{"compound": "half-Heusler LiCdAs", "space_group": "F-43m", "method": "r2SCAN", "vibrational free energy (50 K) [meV/atom]": 31, "vibrational free energy (100 K) [meV/atom]": 27, "vibrational free energy (200 K) [meV/atom]": 7, "vibrational free energy (298 K) [meV/atom]": -24, "vibrational free energy (600 K) [meV/atom]": -161, "vibrational free energy (1000 K) [meV/atom]": -401}